Simulation summary

- Al2 S1 Se2 in Cm, #8: HSE06+D3(BJ) computed smallest direct gap 3.157 eV, orientationally averaged effective hole mass (harmonic average) 0.746 m_0, Hill-averaged shear modulus GH 22.05 GPa, isotropic Young's modulus in the Voigt–Reuss–Hill (VRH) scheme 57.33 GPa, Voigt-Reuss-Hill Poisson ratio ν_VRH 0.300
- La1 Li1 Se2 in R-3m, #166: PBEsol+D3 computed smallest direct gap 2.234 eV
- Lu1 Nb1 O4 in P21/c, #14: hybrid DFT (HSE06) computed smallest direct gap 3.564 eV
- La6 Mo1 O12 in R-3, #148, at 8 GPa: hybrid DFT (HSE06) computed smallest direct gap 3.700 eV
- Sc2AlN3 in P-3m1, -1% biaxial strain in the (0001) plane: SCAN computed smallest direct gap 2.213 eV
- Ba2LaBiO6 in C2/m, -4.5% uniaxial strain along [010]: MGGAC computed smallest direct gap 3.406 eV; vs experimental value: unstrained Ba2LaBiO6 (monoclinic double perovskite, C2/m): optical gap = 1.77 eV (powder, diffuse reflectance)
- scheelite HfGeO4, +1.2% biaxial strain in the (001) plane: LMBJ computed smallest direct gap 6.295 eV
- Pt1 S4 Sn1 in Imma, #74: r²SCAN+rVV10 computed smallest direct gap 1.322 eV